Relaxed structures from a DFT study of interstitial H next to interstitial H in CdTe (F-43m)

They can include metastable forms, forms that only their symmetry keeps from distorting, and reference structures, such as a clean host or a free molecule. Many lattices were held, and may come from another functional. Learned potentials proposed many of the starting structures, and made any amorphous part.

A supercell with the defect (32 Cd, 2 H and 32 Te atoms), relaxed in r2SCAN:
66
Lattice="0 0 13.1147 0 13.1149 0 -13.1149 0 0" pbc="T T T"
Cd -9.848 3.278 -0.001
Cd -9.84 9.848 0.001
Cd -13.113 13.106 0.001
Te -11.474 1.629 1.641
Te -4.918 1.639 1.639
H -4.932 4.542 1.637
Te -8.217 4.914 1.642
Te -1.616 4.919 1.64
H -4.896 5.288 1.641
Te -11.473 8.204 1.642
Te -4.914 8.195 1.643
Te -8.19 11.473 1.641
Te -1.642 11.474 1.641
Cd -3.283 0.009 3.274
Cd -13.111 3.28 3.274
Cd -6.594 3.268 3.311
Cd -9.846 6.561 3.276
Cd -3.247 6.575 3.311
Cd -13.113 9.849 3.273
Cd -6.559 9.834 3.277
Cd -9.842 13.108 3.273
Te -8.212 1.619 4.938
Te -1.639 1.641 4.919
Te -11.474 4.916 4.921
Te -4.917 4.918 4.941
Te -8.194 8.191 4.92
Te -1.619 8.212 4.938
Te -11.473 11.474 4.924
Te -4.916 11.474 4.915
Cd -0.005 0.006 6.551
Cd -9.845 3.284 6.561
Cd -3.283 3.28 6.561
Cd -13.11 6.555 6.562
Cd -6.558 6.563 6.565
Cd -9.836 9.835 6.552
Cd -3.283 9.849 6.559
Cd -6.556 13.106 6.559
Te -11.474 1.635 8.198
Te -4.916 1.629 8.198
Te -8.198 4.916 8.198
Te -1.635 4.916 8.198
Te -11.473 8.197 8.199
Te -4.915 8.204 8.199
Te -8.199 11.473 8.199
Te -1.633 11.474 8.199
Cd -9.836 0.006 9.836
Cd -13.111 3.284 9.827
Cd -6.559 3.278 9.824
Cd -9.844 6.556 9.828
Cd -3.281 6.562 9.825
Cd -6.556 9.847 9.831
Cd -0.005 9.835 9.836
Cd -3.284 13.108 9.83
Te -8.195 1.641 11.477
Te -1.62 1.62 11.461
Te -11.474 4.916 11.474
Te -4.915 4.914 11.454
Te -8.21 8.21 11.462
Te -1.637 8.191 11.478
Te -11.473 11.473 11.473
Te -4.916 11.473 11.481
Cd -6.56 0.006 13.111
Cd -3.248 3.269 13.079
Cd -13.107 6.563 13.113
Cd -6.59 6.569 13.082
Cd -3.28 9.834 13.113

A supercell with the defect (32 Cd, 2 H and 32 Te atoms), relaxed in HSE06:
66
Lattice="0 0 13.1147 0 13.1149 0 -13.1149 0 0" pbc="T T T"
Cd -9.846 3.279 0
Cd -13.109 6.562 0
Cd -9.84 9.848 0.002
Cd -3.281 9.832 0
Cd -13.112 13.106 0.002
Te -11.474 1.63 1.641
Te -4.918 1.643 1.639
H -4.94 4.541 1.628
Te -8.214 4.914 1.642
Te -1.62 4.918 1.639
H -4.898 5.29 1.64
Te -11.473 8.203 1.641
Te -4.914 8.19 1.643
Te -8.189 11.473 1.641
Te -1.642 11.475 1.641
Cd -3.283 0.009 3.274
Cd -13.112 3.28 3.273
Cd -6.597 3.265 3.314
Cd -9.844 6.56 3.276
Cd -3.243 6.575 3.315
Cd -13.112 9.849 3.273
Cd -6.557 9.832 3.276
Cd -9.841 13.106 3.273
Te -8.213 1.619 4.939
Te -1.639 1.642 4.918
Te -11.475 4.916 4.921
Te -4.918 4.918 4.937
Te -8.194 8.192 4.919
Te -1.618 8.214 4.939
Te -11.474 11.474 4.924
Te -4.916 11.475 4.915
Cd -0.005 0.006 6.552
Cd -9.845 3.285 6.562
Cd -3.284 3.28 6.56
Cd -13.109 6.555 6.563
Cd -6.557 6.562 6.563
Cd -9.835 9.835 6.553
Cd -3.284 9.849 6.56
Cd -6.555 13.106 6.56
Te -11.474 1.635 8.198
Te -4.916 1.63 8.198
Te -8.197 4.917 8.198
Te -1.636 4.917 8.197
Te -11.473 8.198 8.199
Te -4.916 8.203 8.199
Te -8.199 11.474 8.199
Te -1.633 11.474 8.199
Cd -9.835 0.006 9.837
Cd -13.111 3.285 9.827
Cd -6.558 3.278 9.826
Cd -9.844 6.555 9.828
Cd -3.281 6.561 9.827
Cd -6.555 9.847 9.831
Cd -0.004 9.835 9.837
Cd -3.284 13.107 9.831
Te -8.195 1.641 11.477
Te -1.619 1.62 11.459
Te -11.474 4.917 11.475
Te -4.915 4.915 11.457
Te -8.211 8.212 11.461
Te -1.638 8.192 11.478
Te -11.473 11.474 11.474
Te -4.916 11.473 11.482
Cd -6.559 0.007 13.113
Cd -3.245 3.266 13.076
Cd -6.592 6.571 13.08

A supercell with the defect (32 Cd, 2 H and 32 Te atoms), relaxed in PBEsol:
66
Lattice="0 0 13.1147 0 13.1149 0 -13.1149 0 0" pbc="T T T"
Cd -9.847 3.279 -0.001
Cd -13.108 6.562 -0.001
Cd -9.84 9.847 0.001
Cd -13.113 13.107 0.001
Te -11.474 1.63 1.641
Te -4.919 1.641 1.639
H -4.968 4.534 1.596
Te -8.213 4.913 1.643
Te -1.62 4.919 1.64
Te -11.472 8.203 1.642
Te -4.912 8.19 1.644
Te -8.19 11.473 1.642
Te -1.642 11.474 1.641
H -4.875 5.297 1.671
Cd -3.283 0.009 3.274
Cd -13.113 3.281 3.273
Cd -6.59 3.27 3.309
Cd -9.845 6.56 3.275
Cd -3.247 6.574 3.311
Cd -13.113 9.849 3.274
Cd -6.558 9.832 3.276
Cd -9.841 13.109 3.274
Te -8.21 1.621 4.937
Te -1.639 1.642 4.918
Te -11.474 4.916 4.921
Te -4.917 4.919 4.938
Te -8.194 8.191 4.92
Te -1.619 8.212 4.938
Te -11.473 11.474 4.924
Te -4.916 11.474 4.915
Cd -0.005 0.007 6.552
Cd -9.845 3.284 6.56
Cd -3.284 3.281 6.56
Cd -13.11 6.555 6.562
Cd -6.558 6.563 6.564
Cd -9.836 9.835 6.552
Cd -3.284 9.849 6.559
Cd -6.556 13.107 6.559
Te -11.474 1.635 8.198
Te -4.916 1.629 8.198
Te -8.197 4.916 8.198
Te -1.636 4.916 8.198
Te -11.472 8.197 8.199
Te -4.915 8.203 8.2
Te -8.198 11.473 8.199
Te -1.633 11.474 8.199
Cd -9.836 0.006 9.835
Cd -13.112 3.284 9.827
Cd -6.558 3.279 9.825
Cd -9.843 6.557 9.829
Cd -3.282 6.56 9.827
Cd -6.556 9.847 9.832
Cd -0.005 9.835 9.836
Cd -3.283 13.109 9.831
Te -8.195 1.641 11.477
Te -1.621 1.621 11.463
Te -11.473 4.916 11.475
Te -4.914 4.913 11.458
Te -8.208 8.208 11.464
Te -1.637 8.191 11.478
Te -11.473 11.473 11.474
Te -4.915 11.473 11.482
Cd -6.56 0.006 13.112
Cd -3.249 3.271 13.082
Cd -6.586 6.566 13.086
Cd -3.281 9.833 13.113

A supercell with the defect (32 Cd, 2 H and 32 Te atoms), relaxed in RPBE:
66
Lattice="0 0 13.1147 0 13.1149 0 -13.1149 0 0" pbc="T T T"
Cd -6.557 0.011 0
Cd -9.847 3.278 0
Cd -13.107 6.563 0.001
Cd -3.283 9.828 0.001
Cd -9.841 9.852 0.004
Cd -13.111 13.102 0.005
Te -11.474 1.628 1.641
Te -4.918 1.648 1.639
H -4.938 4.542 1.63
Te -8.214 4.913 1.642
Te -1.619 4.92 1.639
H -4.895 5.29 1.644
Te -11.472 8.205 1.642
Te -4.914 8.185 1.643
Te -8.186 11.474 1.642
Te -1.646 11.474 1.641
Cd -3.286 0.013 3.271
Cd -13.113 3.28 3.272
Cd -6.605 3.26 3.323
Cd -9.844 6.561 3.274
Cd -3.235 6.583 3.323
Cd -6.556 9.828 3.274
Cd -13.112 9.852 3.271
Cd -9.843 13.104 3.271
Te -8.218 1.611 4.945
Te -1.64 1.643 4.918
Te -11.474 4.916 4.919
Te -4.918 4.919 4.938
Te -8.193 8.19 4.919
Te -1.611 8.219 4.946
Te -11.473 11.474 4.925
Te -4.916 11.474 4.911
Cd -0.006 0.008 6.55
Cd -9.847 3.287 6.562
Cd -3.286 3.28 6.559
Cd -13.107 6.551 6.565
Cd -6.556 6.563 6.565
Cd -9.834 9.833 6.551
Cd -3.286 9.853 6.56
Cd -6.552 13.101 6.561
Te -11.474 1.635 8.198
Te -4.916 1.628 8.198
Te -8.196 4.916 8.198
Te -1.638 4.916 8.198
Te -11.473 8.198 8.199
Te -4.915 8.205 8.2
Te -8.2 11.473 8.199
Te -1.631 11.475 8.199
Cd -9.835 0.007 9.836
Cd -13.11 3.287 9.825
Cd -6.558 3.278 9.825
Cd -9.846 6.553 9.826
Cd -3.283 6.561 9.827
Cd -0.006 9.833 9.837
Cd -6.553 9.852 9.831
Cd -3.286 13.104 9.83
Te -8.195 1.642 11.477
Te -1.613 1.612 11.455
Te -11.474 4.916 11.476
Te -4.915 4.914 11.457
Te -8.217 8.218 11.455
Te -1.638 8.19 11.478
Te -11.473 11.473 11.472
Te -4.915 11.474 11.486
Cd -3.236 3.261 13.067
Cd -6.601 6.576 13.071
